At the r2SCAN meta-GGA level, Sr4AgTa3O12 (space group P21/c) shows a net spin moment of 0.0 Bohr magnetons per atom.